Relaxed structures from a DFT study of interstitial Na at the Te core of the 30° Shockley partial in ZnTe (F-43m)

They can include metastable forms and reference structures, such as a clean host or a free molecule. Learned potentials proposed many of the starting structures, and made any amorphous part.

The defect in the dipole's cell (NaTe288Zn288, charge +3), relaxed in r2SCAN:
577
Lattice="23.1802 -21.2111 1.0321 21.8721 21.2111 -1.1864 0 0 17.2967" pbc="T T T"
Te 11.884 10.138 -0.54
Zn 29.389 11.054 -0.54
Te 29.386 13.686 -0.51
Te 16.955 6.616 -0.365
Zn 26.933 7.519 -0.412
Te 19.421 10.141 -0.373
Te 26.908 10.156 -0.437
Zn 14.396 11.01 -0.435
Zn 21.918 11.022 -0.375
Te 14.417 13.673 -0.434
Te 21.922 13.671 -0.356
Zn 16.93 14.543 -0.362
Zn 24.416 14.559 -0.393
Zn 24.529 3.978 -0.257
Te 24.459 6.618 -0.344
Zn 19.454 7.493 -0.336
Te 24.456 17.209 -0.32
Zn 19.504 18.098 -0.268
Te 22.057 3.081 -0.228
Zn 22.236 0.441 -0.069
Zn 29.667 0.5 -0.068
Te 27.234 -0.457 -0.049
Zn 14.866 0.453 -0.029
Te 17.415 -3.975 0.149
Te 24.932 -3.977 0.123
Zn 19.901 -3.09 0.099
Te 12.433 -0.502 0.058
Zn 27.429 -3.109 0.158
Te 30.054 -7.491 0.301
Te 32.579 -3.914 0.286
Zn 12.44 -3.153 0.293
Zn 32.562 -6.605 0.387
Zn 10.009 -6.663 0.554
Te 9.979 -4.036 0.594
Te 40.168 -4.01 0.743
Zn 35.118 -3.137 0.653
Zn 5.075 -3.106 0.798
Te 42.839 -0.455 0.9
Te 35.361 -0.45 0.942
Te 5.191 -0.446 0.959
Zn 2.728 0.473 1.033
Zn 40.369 0.458 0.955
Te 40.558 3.101 1.174
Zn 5.503 4.001 1.304
Zn 35.691 4.097 1.322
Te 35.678 6.707 1.387
Zn 33.165 0.729 1.538
Zn 8.095 7.504 1.536
Te 33.183 3.287 1.593
Zn 30.656 7.573 1.602
Te 30.651 10.195 1.605
Te 10.711 3.035 1.651
Te 13.168 6.604 1.707
Te 28.195 6.643 1.744
Te 15.657 10.137 1.737
Zn 25.656 11.031 1.733
Zn 28.146 14.558 1.669
Zn 13.214 3.952 1.78
Zn 28.231 4.012 1.824
Te 20.713 6.615 1.835
Zn 15.678 7.483 1.781
Zn 23.201 7.499 1.817
Te 23.168 10.144 1.785
Zn 18.163 11.013 1.784
Te 18.176 13.667 1.8
Te 25.657 13.676 1.757
Zn 20.679 14.551 1.812
Te 18.312 3.085 1.91
Te 25.785 3.082 1.914
Zn 20.797 3.971 1.922
Te 20.731 17.204 1.885
Zn 23.231 18.106 1.857
Te 23.496 -0.453 2.112
Te 30.966 -0.443 2.121
Zn 11.103 0.422 2.1
Zn 18.533 0.447 2.102
Zn 25.964 0.444 2.093
Te 16.069 -0.454 2.153
Te 26.162 -18.098 2.288
Zn 21.188 -17.204 2.309
Te 21.163 -3.973 2.272
Te 28.729 -3.972 2.348
Zn 16.175 -3.1 2.315
Zn 23.654 -3.098 2.268
Te 21.251 -14.561 2.389
Te 28.756 -14.565 2.424
Zn 23.754 -13.675 2.38
Te 23.774 -11.027 2.401
Zn 26.278 -10.156 2.43
Zn 18.78 -10.135 2.425
Te 18.744 -7.494 2.399
Te 26.267 -7.501 2.39
Zn 21.237 -6.618 2.361
Zn 28.771 -6.638 2.449
Te 13.706 -4.012 2.444
Zn 31.238 -3.12 2.396
Zn 16.306 -13.642 2.468
Te 16.285 -11.011 2.498
Te 31.3 -11.049 2.535
Zn 13.754 -6.649 2.508
Zn 33.809 -10.173 2.635
Te 33.822 -7.499 2.574
Zn 11.279 -10.167 2.652
Te 11.27 -7.54 2.682
Zn 36.342 -6.662 2.754
Te 36.393 -3.992 2.818
Zn 8.785 -3.123 2.806
Te 6.299 -4.009 2.93
Zn 38.927 -3.124 2.908
Te 8.844 -0.493 3.124
Te 39.094 -0.461 3.097
Zn 6.428 0.514 3.118
Zn 36.662 0.508 3.125
Zn 44.076 0.461 3.082
Te 1.499 -0.448 3.183
Zn 39.354 4.021 3.349
Te 6.781 3.122 3.463
Te 36.851 3.129 3.459
Zn 34.43 7.561 3.572
Zn 9.345 3.971 3.704
Te 9.356 6.617 3.714
Te 31.926 6.724 3.747
Zn 31.887 4.12 3.775
Zn 11.881 7.47 3.846
Te 11.883 10.138 3.784
Zn 29.389 11.044 3.782
Te 29.386 13.675 3.813
Zn 26.932 7.514 3.911
Te 26.907 10.151 3.886
Zn 14.393 11.007 3.89
Zn 21.913 11.018 3.948
Te 14.414 13.67 3.89
Zn 24.413 14.555 3.928
Te 14.528 3.075 3.974
Te 29.49 3.116 3.992
Zn 17.028 3.967 4.047
Te 16.944 6.611 3.959
Te 24.457 6.615 3.98
Zn 19.445 7.489 3.988
Te 19.415 10.136 3.951
Te 21.919 13.668 3.968
Zn 16.925 14.539 3.962
Te 24.456 17.206 4.003
Te 22.057 3.079 4.099
Zn 24.528 3.975 4.068
Zn 19.492 18.094 4.054
Te 12.394 -0.502 4.339
Te 19.769 -0.45 4.282
Te 27.234 -0.458 4.277
Zn 22.242 0.44 4.263
Zn 14.832 0.464 4.298
Zn 29.667 0.498 4.257
Te 24.931 -3.978 4.448
Zn 19.907 -3.094 4.428
Te 22.411 -18.105 4.464
Zn 24.921 -17.205 4.458
Te 24.998 -14.56 4.541
Te 22.495 -7.498 4.529
Zn 24.995 -6.63 4.54
Te 17.426 -3.982 4.481
Zn 27.427 -3.109 4.483
Te 17.519 -14.553 4.617
Zn 20.018 -13.666 4.558
Zn 27.51 -13.688 4.592
Te 20.021 -11.023 4.584
Te 27.538 -11.034 4.602
Zn 22.52 -10.145 4.561
Te 30.055 -7.499 4.63
Zn 17.493 -6.624 4.565
Te 32.579 -3.916 4.61
Zn 12.459 -3.133 4.612
Zn 30.05 -10.17 4.691
Zn 15.036 -10.147 4.673
Te 15.006 -7.512 4.662
Zn 32.561 -6.607 4.712
Te 12.544 -11.03 4.791
Zn 10.017 -6.704 4.866
Te 10.011 -4.075 4.913
Zn 35.118 -3.138 4.977
Te 40.159 -4.014 5.066
Zn 5.078 -3.11 5.109
Te 42.811 -0.458 5.22
Te 5.21 -0.452 5.261
Te 35.364 -0.45 5.266
Zn 40.348 0.46 5.277
Zn 10.179 0.415 5.405
Zn 2.735 0.469 5.363
Te 40.551 3.102 5.498
Zn 5.516 3.983 5.63
Zn 35.692 4.095 5.65
Te 35.677 6.705 5.718
Zn 33.168 0.727 5.863
Te 10.6 3.011 5.866
Te 33.183 3.285 5.918
Zn 8.109 7.465 5.884
Zn 30.655 7.565 5.925
Te 30.65 10.185 5.927
Te 13.134 6.545 6.025
Zn 28.132 14.525 5.992
Zn 13.169 3.868 6.085
Zn 28.23 4.008 6.149
Te 28.193 6.638 6.068
Zn 15.644 7.45 6.104
Zn 23.193 7.489 6.14
Te 15.642 10.112 6.06
Te 23.159 10.133 6.108
Zn 18.148 10.996 6.109
Zn 25.648 11.015 6.056
Te 18.166 13.653 6.123
Te 25.642 13.657 6.079
Zn 20.667 14.54 6.134
Te 18.296 3.077 6.23
Te 25.784 3.079 6.239
Zn 20.785 3.962 6.245
Te 20.705 6.606 6.157
Te 20.715 17.194 6.206
Zn 23.212 18.095 6.173
Te 23.497 -0.456 6.443
Te 30.968 -0.444 6.446
Zn 18.507 0.441 6.426
Zn 25.965 0.442 6.421
Te 16.036 -0.463 6.473
Te 26.166 -18.104 6.617
Zn 21.181 -17.201 6.632
Te 21.166 -3.976 6.602
Zn 16.163 -3.108 6.635
Zn 23.655 -3.101 6.595
Te 21.248 -14.559 6.712
Zn 23.751 -13.673 6.703
Te 23.771 -11.026 6.725
Te 18.743 -7.496 6.729
Te 26.266 -7.502 6.714
Zn 21.237 -6.621 6.688
Te 28.729 -3.973 6.672
Zn 31.238 -3.121 6.72
Te 28.761 -14.582 6.762
Zn 16.305 -13.644 6.794
Te 16.284 -11.014 6.827
Zn 26.276 -10.157 6.755
Zn 18.78 -10.137 6.752
Zn 13.752 -6.644 6.831
Zn 28.771 -6.639 6.772
Te 13.697 -4.01 6.779
Te 31.303 -11.076 6.871
Te 33.82 -7.505 6.899
Zn 11.284 -10.195 6.971
Zn 33.805 -10.181 6.96
Te 11.279 -7.573 6.993
Zn 36.339 -6.666 7.078
Te 36.39 -3.995 7.143
Zn 8.768 -3.231 7.093
Zn 38.925 -3.125 7.234
Te 6.269 -4.047 7.251
Te 8.836 -0.623 7.369
Te 39.094 -0.463 7.427
Zn 44.043 0.464 7.394
Te 1.456 -0.456 7.482
Zn 6.428 0.428 7.46
Zn 36.662 0.506 7.454
Zn 39.353 4.02 7.676
Te 6.78 3.047 7.795
Te 36.85 3.127 7.786
Zn 34.428 7.566 7.903
Zn 9.353 3.823 8.046
Zn 31.888 4.12 8.1
Te 9.37 6.512 8.056
Te 31.925 6.724 8.073
Te 11.877 10.117 8.105
Zn 29.38 11.023 8.104
Te 29.374 13.65 8.135
Zn 11.873 7.447 8.164
Zn 26.927 7.504 8.235
Te 26.898 10.138 8.21
Zn 14.387 10.996 8.211
Te 14.41 13.661 8.213
Te 14.484 3.034 8.294
Te 29.491 3.116 8.317
Te 16.929 6.589 8.278
Te 24.451 6.608 8.304
Zn 19.431 7.472 8.309
Te 19.405 10.122 8.274
Zn 21.902 11.005 8.271
Te 21.904 13.654 8.29
Zn 16.923 14.535 8.286
Zn 24.397 14.536 8.25
Te 24.422 17.186 8.321
Te 22.05 3.074 8.42
Zn 16.986 3.938 8.36
Zn 24.523 3.969 8.391
Zn 19.493 18.093 8.381
Te 19.751 -0.453 8.605
Te 27.238 -0.46 8.603
Zn 14.692 0.389 8.58
Zn 22.229 0.436 8.587
Zn 29.67 0.498 8.582
Te 12.249 -0.555 8.656
Te 22.403 -18.105 8.786
Zn 24.912 -17.204 8.776
Te 17.416 -3.98 8.808
Te 24.933 -3.979 8.774
Zn 19.9 -3.097 8.753
Zn 27.429 -3.111 8.808
Te 17.518 -14.555 8.943
Te 24.993 -14.561 8.864
Zn 20.017 -13.667 8.884
Zn 27.506 -13.692 8.915
Te 20.021 -11.025 8.91
Te 27.537 -11.038 8.926
Zn 22.52 -10.147 8.886
Te 22.496 -7.5 8.855
Zn 17.487 -6.622 8.893
Zn 24.995 -6.631 8.865
Te 32.578 -3.918 8.935
Zn 30.049 -10.172 9.012
Zn 15.031 -10.145 9
Te 14.999 -7.509 8.992
Te 30.054 -7.502 8.953
Zn 32.56 -6.61 9.036
Zn 12.455 -3.127 8.967
Te 12.537 -11.023 9.128
Zn 10.014 -6.771 9.171
Te 10.022 -4.16 9.196
Zn 35.117 -3.14 9.302
Te 40.159 -4.017 9.391
Zn 5.038 -3.154 9.43
Te 5.076 -0.486 9.522
Te 35.363 -0.452 9.593
Te 42.821 -0.459 9.555
Zn 40.356 0.457 9.606
Zn 2.635 0.478 9.665
Te 40.552 3.1 9.823
Zn 5.492 3.972 9.909
Zn 35.691 4.096 9.976
Te 35.677 6.707 10.045
Zn 33.168 0.728 10.19
Te 33.183 3.286 10.244
Zn 8.109 7.454 10.181
Te 10.716 2.995 10.294
Zn 30.654 7.567 10.251
Te 30.647 10.188 10.256
Zn 28.119 14.513 10.31
Zn 13.215 3.937 10.423
Te 13.162 6.59 10.351
Te 28.193 6.638 10.393
Zn 15.672 7.472 10.428
Te 15.652 10.127 10.384
Te 23.154 10.128 10.432
Zn 18.157 11.005 10.433
Zn 25.642 11.009 10.38
Te 18.17 13.66 10.448
Te 25.632 13.65 10.402
Te 18.284 3.074 10.545
Zn 28.23 4.008 10.473
Te 20.699 6.601 10.479
Zn 23.189 7.484 10.463
Zn 20.672 14.544 10.461
Te 20.72 17.197 10.533
Zn 23.218 18.096 10.506
Te 25.783 3.079 10.562
Zn 20.776 3.957 10.565
Zn 18.469 0.437 10.737
Zn 25.965 0.443 10.742
Te 15.982 -0.462 10.773
Te 23.496 -0.457 10.761
Te 30.968 -0.445 10.771
Zn 11.127 0.38 10.782
Te 26.147 -18.106 10.941
Te 21.164 -3.976 10.925
Zn 23.654 -3.101 10.918
Te 8.705 -0.656 10.906
Zn 21.181 -17.203 10.96
Te 21.248 -14.561 11.038
Zn 23.749 -13.675 11.028
Te 23.771 -11.028 11.049
Te 26.267 -7.502 11.038
Zn 21.237 -6.621 11.012
Te 28.73 -3.975 10.997
Zn 16.16 -3.099 10.964
Zn 31.238 -3.121 11.045
Te 28.76 -14.597 11.082
Zn 16.304 -13.644 11.119
Zn 26.276 -10.156 11.078
Zn 18.779 -10.138 11.077
Te 18.744 -7.497 11.052
Zn 28.772 -6.641 11.096
Te 13.693 -4.021 11.114
Te 31.304 -11.087 11.186
Te 16.284 -11.014 11.151
Te 33.82 -7.511 11.222
Zn 13.741 -6.658 11.164
Zn 11.276 -10.177 11.31
Zn 33.806 -10.188 11.279
Te 11.26 -7.55 11.343
Zn 8.735 -3.243 11.318
Zn 36.339 -6.669 11.401
Te 36.391 -3.998 11.466
Te 6.249 -4.059 11.564
Zn 38.926 -3.127 11.558
Zn 6.364 0.429 11.619
Zn 44.063 0.459 11.734
Te 1.479 -0.456 11.837
Te 39.095 -0.464 11.753
Zn 36.663 0.505 11.778
Zn 39.353 4.019 12
Te 6.802 3.078 12.105
Te 36.851 3.126 12.11
Zn 34.426 7.57 12.229
Zn 9.412 3.955 12.351
Zn 31.888 4.122 12.425
Te 9.375 6.588 12.39
Te 31.925 6.727 12.399
Te 11.884 10.135 12.433
Zn 29.386 11.047 12.43
Zn 11.9 7.47 12.494
Te 26.905 10.15 12.534
Zn 14.396 11.007 12.537
Te 14.414 13.669 12.538
Te 29.376 13.68 12.461
Te 14.525 3.067 12.624
Te 29.491 3.118 12.641
Te 16.944 6.605 12.606
Te 24.455 6.613 12.627
Zn 19.445 7.485 12.636
Zn 26.93 7.514 12.559
Te 19.415 10.134 12.599
Zn 21.912 11.017 12.597
Te 21.918 13.667 12.616
Zn 16.927 14.54 12.611
Zn 24.412 14.555 12.578
Te 24.454 17.207 12.647
Te 22.05 3.078 12.741
Zn 17.027 3.958 12.693
Zn 24.523 3.973 12.714
Zn 19.497 18.094 12.708
Te 19.748 -0.451 12.908
Te 27.236 -0.458 12.925
Zn 14.745 0.435 12.923
Zn 22.228 0.439 12.9
Zn 29.669 0.5 12.906
Te 12.262 -0.475 13.049
Te 22.407 -18.106 13.112
Zn 24.914 -17.202 13.114
Te 17.415 -3.979 13.129
Te 24.933 -3.978 13.097
Zn 19.9 -3.093 13.074
Zn 27.428 -3.108 13.13
Te 24.994 -14.56 13.189
Zn 20.017 -13.667 13.208
Zn 27.506 -13.691 13.237
Te 20.022 -11.025 13.233
Te 27.538 -11.038 13.246
Zn 22.519 -10.146 13.21
Te 22.497 -7.499 13.178
Zn 17.488 -6.623 13.214
Zn 24.995 -6.629 13.188
Zn 12.42 -3.124 13.248
Te 17.519 -14.555 13.267
Zn 30.052 -10.178 13.331
Zn 15.033 -10.148 13.325
Te 15.001 -7.513 13.317
Te 30.056 -7.506 13.274
Te 32.579 -3.919 13.258
Zn 32.561 -6.611 13.358
Te 12.537 -11.017 13.456
Zn 9.99 -6.651 13.499
Te 9.953 -4.009 13.516
Zn 35.118 -3.14 13.626
Na 8.597 0.93 13.578
Te 40.163 -4.014 13.716
Zn 5.077 -3.117 13.759
Te 35.363 -0.452 13.917
Te 42.823 -0.459 13.883
Te 5.248 -0.45 13.878
Zn 40.358 0.457 13.932
Zn 2.765 0.468 13.983
Te 40.554 3.1 14.147
Zn 5.522 3.983 14.281
Zn 35.692 4.096 14.299
Te 35.678 6.707 14.367
Zn 33.169 0.728 14.514
Zn 8.105 7.475 14.54
Te 10.733 3.042 14.648
Te 33.184 3.286 14.568
Zn 30.655 7.577 14.575
Te 30.648 10.201 14.579
Zn 28.131 14.546 14.643
Te 13.168 6.598 14.684
Te 28.195 6.645 14.717
Te 15.657 10.135 14.709
Zn 25.652 11.024 14.705
Te 25.646 13.667 14.729
Zn 13.28 3.95 14.763
Zn 28.23 4.014 14.796
Te 20.711 6.611 14.805
Zn 15.68 7.482 14.756
Zn 23.199 7.495 14.788
Te 23.165 10.139 14.756
Zn 18.163 11.012 14.758
Te 18.177 13.666 14.772
Zn 20.68 14.551 14.785
Zn 23.235 18.107 14.829
Te 18.305 3.083 14.877
Te 25.784 3.083 14.885
Zn 20.793 3.967 14.892
Te 20.734 17.204 14.857
Te 16.032 -0.452 15.087
Te 23.493 -0.453 15.08
Te 30.968 -0.444 15.094
Zn 18.508 0.445 15.055
Zn 25.962 0.445 15.064
Te 21.164 -3.973 15.246
Zn 23.655 -3.098 15.241
Te 26.176 -18.103 15.26
Zn 21.183 -17.203 15.284
Zn 21.238 -6.619 15.335
Te 28.73 -3.972 15.318
Zn 16.157 -3.096 15.281
Zn 11.105 0.408 15.26
Te 21.248 -14.561 15.361
Te 28.764 -14.582 15.401
Zn 23.749 -13.672 15.353
Zn 16.307 -13.645 15.443
Te 23.772 -11.025 15.372
Zn 26.276 -10.154 15.399
Zn 18.781 -10.137 15.4
Te 18.745 -7.495 15.374
Te 26.267 -7.5 15.36
Zn 28.772 -6.637 15.415
Te 13.678 -3.997 15.406
Zn 31.239 -3.12 15.368
Te 31.305 -11.07 15.515
Te 16.287 -11.015 15.475
Te 33.822 -7.502 15.547
Zn 13.737 -6.639 15.475
Zn 33.808 -10.177 15.608
Zn 11.27 -10.141 15.624
Te 11.246 -7.506 15.65
Zn 36.342 -6.664 15.726
Zn 8.744 -3.145 15.727
Te 36.393 -3.994 15.791
Te 6.269 -4.026 15.903
Zn 38.929 -3.125 15.883
Zn 44.093 0.459 16.045
Te 39.097 -0.462 16.078
Te 1.519 -0.446 16.138
Zn 6.447 0.463 16.132
Zn 36.664 0.505 16.102
Te 8.83 -0.586 16.163
Zn 39.356 4.019 16.325
Te 6.797 3.092 16.449
Te 36.853 3.126 16.433
Zn 34.425 7.578 16.545
Zn 9.373 3.894 16.741
Zn 31.887 4.125 16.747
Te 9.371 6.566 16.716
Te 31.925 6.73 16.72
Zn 11.883 7.472 16.824
Te 14.546 3.078 16.969
Te 29.49 3.119 16.964
Zn 17.043 3.972 17.023
Te 19.759 -0.447 17.238
Te 22.414 -18.106 17.432
Zn 24.922 -17.205 17.426
Te 24.995 -14.56 17.508
Zn 20.02 -13.667 17.532
Zn 22.522 -10.145 17.535
Te 22.498 -7.498 17.502
Zn 17.487 -6.619 17.534
Zn 24.997 -6.629 17.512
Te 17.522 -14.555 17.591
Zn 27.504 -13.682 17.555
Te 20.024 -11.024 17.557
Te 27.536 -11.029 17.568
Zn 15.032 -10.141 17.643
Te 14.998 -7.505 17.628
Zn 30.046 -10.157 17.653
Te 12.534 -11.008 17.764
